First-principles data

fluorite-type lanthanum dihydride, +1% equibiaxial strain in (001) | PBEsol | ab-plane ρ × λ 17.11 10⁻¹⁶ Ω m² | ρλ along the c-axis 16.33 10⁻¹⁶ Ω m² | elastic strain energy 0.679 meV per atom | average in-plane normal stress (+ tensile, − compressive) 0.771 GPa
gamma-TiCu (P4/nmm, #129), external pressure of 4.5 GPa | r2SCAN | ab-plane ρ × λ 9.436 10⁻¹⁶ Ω m² | ρλ along the c-axis 15.29 10⁻¹⁶ Ω m²
hcp Li (P63/mmc) | RPBE | ab-plane ρ × λ 10.17 10⁻¹⁶ Ω m² | ρλ along the c-axis 9.558 10⁻¹⁶ Ω m²
W2Al3 (I4/mmm, #139) | PBEsol | ab-plane ρ × λ 11.26 10⁻¹⁶ Ω m² | ρλ along the c-axis 14.75 10⁻¹⁶ Ω m² | isotropic Poisson ratio (VRH) 0.323
TaTiRu2 (P4/mmm, #123) | r2SCAN | ab-plane ρ × λ 11.79 10⁻¹⁶ Ω m² | ρλ along the c-axis 9.309 10⁻¹⁶ Ω m²
Al (Fm-3m), +0.8% biaxial strain in the (111) plane | PBE | ab-plane ρ × λ 4.960 10⁻¹⁶ Ω m² | ρλ along the c-axis 5.042 10⁻¹⁶ Ω m²
B2 CoAl (Pm-3m), +2.25% biaxial strain in the (111) plane | PBEsol | ab-plane ρ × λ 16.81 10⁻¹⁶ Ω m² | ρλ along the c-axis 17.15 10⁻¹⁶ Ω m² | elastic strain energy 15.21 meV per atom | average in-plane normal stress (+ tensile, − compressive) 9.202 GPa
CoAgAl3 (P3m1, #156) | PBEsol | ab-plane ρ × λ 13.74 10⁻¹⁶ Ω m² | ρλ along the c-axis 27.33 10⁻¹⁶ Ω m² | isotropic Poisson ratio (VRH) 0.256 | longitudinal wave speed cL in a polycrystal 6.402 km s⁻¹ | transverse wave speed cT in a polycrystalline solid 3.668 km s⁻¹ | elastic-constant Debye temperature TD 490.7 K